Simulation summary

reaction Cu(Cp)* → Cu* + (Cp)* on Cu(111) | rev-vdW-DF2 (remark: this method missed its lab check) | energy barrier for the surface reaction from the adsorbed initial state 0.52 eV
bare tetragonal SrTiO3(001), SrO-ended, ordered monolayer of the thiol C10H5F17S (R-SH → RS* + H*, R = 1H,1H,2H,2H-perfluorodecyl, H* on a surface anion), 1.65 molecules per nm², 1 per cell | rev-vdW-DF2 (remark: not checked against measurements) | energy change per molecule on reaction of the gas with the uncoated surface (negative if energy is released) -2.27 eV | reaction energy per unit area relative to the uncoated surface and gas-phase molecules (negative = favorable) -3.8 eV/nm²
monoclinic ZrO2 (space group P21/c), Cl on O's site next to N on O's site, charge -1, spin 1/2, on the O site with 4 Zr at a mean 2.21 Å and the O site with 3 Zr at a mean 2.09 Å, about C1 symmetry, nucleus: N with 4 Zr at 2.13 to 2.24 Å, part of the defect, 4.81 Å from the atom with the most spin | r2SCAN on HSE06 geometries (remark: in a test radical the isotropic part was over 25% off the all-electron value) | ¹⁴N isotropic hyperfine coupling constant -0.06 MHz | ¹⁴N anisotropic hyperfine constant b (A∥ = a + 2b) -0.02 MHz
aqueous conversion of [Sr(C4H4O6)(H2O)6] (dodecahedral, singlet, ligand bound by 2 carboxyl O, protonated at alcohol O ×2) to [Sr(C4H4O6)(H2O)5] (dodecahedral, singlet, ligand bound by 2 alcohol OH and 1 carboxyl O, protonated at coordinated alcohol O ×2), balanced by liquid water; ligand, in any protonation state: L-tartrate | LC-ωPBE-D3(BJ)/SMD//B3LYP-D4 with no outer waters (remark: not checked against measurements) | standard Gibbs energy change at 25 °C -13.2 kJ/mol
m-hafnia, defect pair of a Ca dopant on a Hf site and a Ti dopant on a Hf site (CaHf–TiHf), charge -2, atom: Ti with 7 O at 1.78 to 2.56 Å, part of the defect | r2SCAN ΔSCF (remark: such values missed their lab check, which had only other elements) | Ti 2p BE shift referenced to the titanium-on-hafnium defect with charge 0 -0.58 eV | initial-state contribution to the Ti 2p core-level shift relative to substitutional Ti on the Hf site in charge state 0 -0.77 eV | final-state screening term in ΔEB(Ti 2p) relative to Ti_Hf(q = 0) 0.19 eV
an N dangling bond (backed by two Si) with O in place of the N near the interface of Si3N4 on the polar faces of GaN, 2.5 Å into the amorphous Si3N4 from interface 2, the N face, (000-1), of GaN against Si3N4 | HISS (remark: one site in one model; the same calculation in HSE06 missed its lab check) | Et − Ev (+2/+1), GaN 1.01 eV
interstitial O near the interface of amorphous Hf0.5Zr0.5O2 on amorphous SiO2, 5.8 Å into the amorphous Hf0.5Zr0.5O2 from interface 2, bonded to 2 O at charge +2, bonded to 1 Hf + 2 Zr at charge -2 | DFT-HSE06 (remark: one site in one model; a metastable level; the defect moves or rebonds away from this site; not converged with the cell's size; its depth differs with its charge; this method missed its lab check) | -1/-2 CTL referenced to the VBM of amorphous Hf0.5Zr0.5O2 1.22 eV | E_CBM(a-Hf0.5Zr0.5O2) − ε(-1/-2) 4.09 eV | -1/-2 CTL referenced to the VBM of amorphous SiO2 1.80 eV | E_CBM(a-SiO2) − ε(-1/-2) 5.67 eV
cubic diamond (carbon), defect pair of a substitutional Mg atom and a substitutional O atom (MgC–OC), charge 0, spin 1, about Cs symmetry, nucleus: C with 3 C at 1.49 to 1.50 Å and 1 Mg at 2.01 Å, 4.31 Å from the atom with the most spin | DD-PBE0 on HSE06 geometries (remark: the ground state is unsure) | ¹³C Fermi contact term a 50.4 MHz | axial component b of the carbon-13 hyperfine tensor (A∥ = a + 2b) 24.3 MHz | N↑ − N↓ in the atom's Voronoi cell 0.413 electrons
α-cristobalite SiO2(101) with a single-silanol density of 4.9 nm⁻², band of the O-H stretch of OH bonded to Ir and Si (one mode per cell) at the reacting site after the step O-H* + Ir(EtCp)(cod) → O-Ir(cod)* + EtCpH (cod = 1,5-cyclooctadiene), 1.6 nm² cell | DFT-PBEsol (remark: not checked against measurements; another conformer than in r2SCAN+rVV10; the product may have lower forms; rough, from few k-points) | in-plane IR intensity per cell (x + y) 660 km/mol
exchange reaction IrH3F3(g) + BH3(g) → IrH4F2(g) + BH2F(g) | PBE0-D3(BJ)//ωB97X-D3(BJ) (remark: not checked against measurements; a species has a lower, rearranged form; strong spin-orbit coupling is left out; a species is a high-lying quartet, not what would really form) | ΔH_rxn at 298 K -158.9 kJ/mol
0.25 ML O(fcc)/Ir(111)-(2×2), C atom (bonded to 3 H and Si; one of 3 alike) of intact adsorbed SiMe3F, coverage 0.98 per nm² | RPBE ΔSCF on r2SCAN+rVV10 geometries (remark: not checked against measurements; the hole is probably overscreened in this small cell) | core-level C 1s binding-energy shift (relative to C bonded to 3 H and Si in gaseous SiMe3F, after adding the adsorbate-free surface's work function) -0.52 eV
Si-doped MgZnO2 (Pmc2₁) with 3.12% of the Zn sites replaced by Si (6.6×10²⁰ cm⁻³), ordered alloy, periodic array of neutral dopants, at the undoped r2SCAN lattice, no spin-orbit coupling | DFT-r2SCAN (remark: not checked against measurements) | Fermi level relative to the conduction band minimum 1.100 eV
loss of one H atom from adsorbed SiHF3 to the Rh(100) surface, leaving SiF3* and H* | harmonic transition-state theory on RPBE//rev-vdW-DF2 (remark: it probably has a faster way to split; no saddle was found on the path) | log₁₀(k_−1/s⁻¹), reverse step, per site with θ = 1 for each reacting adsorbate, T = 300 °C 3.9 | log10 of the probability of reaction per surface impingement from the gas at 300 °C -3.5
amorphous InGaZnO4 bearing OH, in a rearranged configuration, recoil ejection of Zn from the surface, kick along the outward normal to the Zn atom, which has 4 Zn-O bonds to the surface and lies 1.66 Å below the highest atom, 1.16 nm² cell at 0 K, one trajectory after a recoil of 14.99 eV, the departing fragment being the kicked atoms with any ligands that hung on them, less any that have broken away | r2SCAN molecular dynamics (remark: a learned potential made the glass) | inward force on the departing fragment at 70.69 fs 3.49 eV/Å | inward force on the departing fragment at 90.19 fs -1.29 eV/Å | inward force on the departing fragment at 111.19 fs 3.83 eV/Å | inward force on the departing fragment at 154.89 fs -0.42 eV/Å
beta-Si3N4 (space group P63/m), Mg on Si's site next to Si on N's site, charge +1, on the N site with 3 Si at 1.73 Å, atom: Si with 3 N at 1.88 to 2.02 Å, part of the defect | HSE06 ΔSCF on r2SCAN geometries (remark: such values missed their lab check; the frozen core may make Si's shifts 10 to 20% too large) | Si 2p core-level shift relative to the perfect crystal -0.50 eV
zircon-type hafnium orthosilicate, Co dopant on a Hf site (CoHf), charge -2, spin 3/2, about Cs symmetry, nucleus: Co with 6 O at 2.05 to 2.33 Å, part of the defect and with the most spin | PBEsol on HSE06 geometries (remark: transition-metal guests' couplings missed their lab check; the orbital term is left out, and may be large) | A_iso(⁵⁹Co) -146 MHz | anisotropic ⁵⁹Co hyperfine parameter b (A∥ = a + 2b) -18.1 MHz
reaction Pt(MeCp)(CH3)3* → Pt(MeCp)(CH3)2* + CH3* on Pt(111) | harmonic transition-state theory on rev-vdW-DF2 (remark: this method missed its lab check on barriers; an adsorbate's ring lies on the surface, and has nearly left its metal; only an estimate, as no saddle converged) | log₁₀(k_−1/s⁻¹), reverse step, per site with θ = 1 for each reacting adsorbate, T = 300 °C -11.0
polar orthorhombic Hf0.5Zr0.5O2(001) thin film (space group Pca2_1) with silicon-terminated CoSi2(001) top and bottom electrodes shorted together, 8 cation planes thick, ordered alloy, fluorite-type CoSi2 strained to fit the film, abrupt single-domain model, polarization counted from cubic fluorite, with 1/2 O removed and 1/2 F added for each outermost cation at its top interface, polarized away from the top interface | r2SCAN+rVV10 (remark: the same calculation in HSE06 missed its lab check; the electrode is strained by up to 5.1%) | electron injection barrier at the electrode from which the polarization points away 1.19 eV | conduction-band offset from the electrode Fermi level (P toward the interface) 1.50 eV | hole Schottky barrier height with polarization pointing away from the interface 3.41 eV | Φp (P pointing toward the interface) 3.09 eV
first intermediate in the aqueous cleavage of the Si-O bond of Si(OH)3-OAs(OH)2 (a cluster model of arsenic-doped oxide) by HF2⁻ with NH4⁺, 3 further explicit waters, etchant at 1 mol/L, its parts already together, associative path; at this point: adduct | B3LYP-D4/C-PCM | Si–O distance to the leaving group 1.664 Å | new Si–F bond length 1.745 Å | entering group–reaction centre–leaving group bond angle 92 °
aqueous conversion of [RuO2(H2PO4)(OH)(H2O)] (trigonal bipyramidal, singlet, ligand bound by 1 phosphoryl O, protonated at phosphoryl O ×2) to [RuO(HPO4)(OH)2] (square pyramidal, singlet, ligand bound by 2 phosphoryl O, protonated at phosphoryl O), balanced by liquid water; ligand, in any protonation state: phosphate | PBE0-D3(BJ)/SMD//B3LYP-D4 with no outer waters (remark: not checked against measurements; a closed shell was kept, though an open one is lower) | standard Gibbs energy change at 25 °C 5.2 kJ/mol
single adatom of Mn at a step of type A (square microfacet) on Al(111) | transition-state theory on r2SCAN+rVV10 (remark: this method missed its lab check on barriers; the adatom is metastable, as it's lower once it enters or rearranges the surface) | hop-over (roll-over) step-descent rate per path at 25 °C 820000 s⁻¹ | hop-over (roll-over) step-descent rate per path at 100 °C 1.7e+07 s⁻¹ | hop-over (roll-over) step-descent rate per path at 250 °C 5.1e+08 s⁻¹ | hop-over (roll-over) step-descent rate per path at 400 °C 3.4e+09 s⁻¹
a-InGaZnO (In:Ga:Zn = 1:2:1), In atom (bonded to 4 O; to 5 O without the defect; 2.88 Å from the defect) at an O vacancy (charge +2; the missing O was bonded to 1 In, 1 Ga and 1 Zn; nearest metals Zn at 2.4 Å, Ga at 2.8 Å, In at 2.9 Å, Ga at 3.1 Å and Ga at 3.2 Å) | DFT-r2SCAN (remark: not checked against measurements; a learned potential made the glass; without the cell's charged background, about 0.2 eV higher per unit of positive charge; with the core hole its sign may differ) | initial-state In 1s core-level binding energy shift relative to the In average in the defect-free film 1.05 eV | change in the atom's initial-state In 1s binding energy on introducing the defect 0.40 eV
3R-molybdenum disulphide, Mn in an interstitial position (Mn_i) | DD-RSH-CAM (remark: a lower state may be missing; this method missed its lab check) | maximum stable charge state 2 e | minimum stable charge state 0.00 e
anatase titania (space group I4_1/amd), vanadium dopant on a Ti site, charge +2, spin 1/2, about C1 symmetry, nucleus: V with 6 O at 1.69 to 2.09 Å, part of the defect, 2.09 Å from the atom with the most spin | DFT-HSE06 (remark: transition-metal guests' couplings missed their lab check; a lower, rearranged state exists) | weakest principal component of the vanadium-51 hyperfine coupling -12.4 MHz | ⁵¹V principal hyperfine parameter Aii of intermediate magnitude -15.9 MHz | strongest principal component of the vanadium-51 hyperfine coupling -18.6 MHz | core-polarization contribution to the isotropic ⁵¹V hyperfine coupling constant 7.66 MHz
perovskite BaTiO3 with 2 N substituting for O and 1 O vacancy per 8 formula units, lowest arrangement found, stress-free, space group P1, pseudocubic axes a ≤ b ≤ c, single domain at 0 K and fixed strain | DFT-PBEsol (remark: the same calculation in r2SCAN+rVV10 missed its lab check; functionals disagree over twofold along one direction; the cell is polar, so this may be a frozen ferroelectric's response) | directionally averaged static relative permittivity εr 118 | static dielectric constant along a 270 | static εr along b 45.8 | static permittivity εc 37.0
4H-SiC (space group P63mc), P on Si's site next to Sc on Si's site, 4H polytype, charge +1, spin 1/2, on the quasi-cubic site of Si and the quasi-cubic site of Si, about C1 symmetry, nucleus: C with 3 Si at 1.86 to 1.88 Å and 1 Sc at 2.15 Å, with the most spin | r2SCAN on HSE06 geometries | N↑ − N↓ in the atom's Voronoi cell 0.479 electrons
otherwise H-passivated (110) surface of Si, gain peak (mostly the Si-H stretch of SiH2 bonded to C and Ge) in the infrared difference spectrum (after less before, reacting groups only, field normal to the surface, 20 cm-1 line width) of the step SiH3CH3(g) → SiH2CH3* + H* (at two bonded surface atoms (bare Ge and bare Ge)), 1.3 nm² cell | r2SCAN+rVV10 (remark: the product may have lower forms) | ω_harm 2191 cm^-1
rutile stannic oxide, defect pair of a N dopant on an O site and a N dopant on an O site (NO–NO), charge 0, spin 1, about C2h symmetry, nucleus: Sn with 6 O at 2.04 to 2.07 Å, 4.71 Å from the atom with the most spin, mean of 2 alike | PBEsol on HSE06 geometries | N↑ − N↓ in the atom's Voronoi cell -0.001 electrons
the reaction 5 TiCpCl3(g) + 7 SiH3CH3(g) → Ti5Si3(s) + 5 CpH(g) + 7/2 C2H4(g) + 4 SiH3Cl(g) + 11 HCl(g) | ωB97M(2) with measured sublimation enthalpies and rev-vdW-DF2's formation energy of the solid (remark: the same calculation in ωB97M-V missed its lab check) | enthalpy change of the reaction at 298 K 19.01 eV
Nb3Al (triniobium aluminide) (space group Pm-3n), free-standing (100) nanofilm (thickness 1.24 nm), 9 atomic layers, both faces Al/Nb-terminated | PBEsol on rescaled r2SCAN geometries (remark: this method missed its lab check on elements' work functions) | work function Φ 4.27 eV
InGaAs2, recoiling Ga atom, CuAu-ordered zinc blende structure, bonded to 4 As, 144-atom cell at 0 K, kicked about 3° off [111], 5° from pointing at a bonded neighbour, on a line that passes 0.2 Å from the As atom 2.5 Å ahead, one trajectory after a recoil of 13.1 eV | PBEsol on r2SCAN geometries (remark: not checked against measurements) | trajectory's peak potential energy above that of the defect-free crystal 9.04 eV
pristine GaN(10-10), ordered monolayer of the phosphonic acid C11H26NO3P (R-PO(OH)2 → RPO3H* + H*, R = 11-aminoundecyl, H* on a surface anion), 3.04 molecules per nm², 1 per cell | r2SCAN+rVV10 on rev-vdW-DF2 geometries (remark: not checked against measurements; protons moved, so the layer isn't quite the equation's product) | energy change per molecule on reaction of the gas with the uncoated surface (negative if energy is released) -6.47 eV